Simulation summary

When Be grain-boundary diffusion in the Σ = 11 (113)[1$\bar{1}$0] symmetric tilt GB of FCC Rh is calculated with RPBE (remark: the same calculation in r2SCAN missed its lab check), the substitutional Be energy relative to the most stable Be site there is 0.06 eV, the ΔE(Be_Rh–V_Rh) vs. the lowest-energy Be configuration there is 1.47 eV and the relative energy of the Be interstitial or interstitialcy, referenced to the most stable Be state there is 0.00 eV.